Computed values

Au3Ge2(100) [#2] (slab thickness = 9.8 Å) was studied in DFT (LDA), where its work function equals 4.82 eV.
In3PtSc4(110) [#123] (slab thickness = 11.4 Å) was studied in r²SCAN+SOC, where its work function equals 3.77 eV.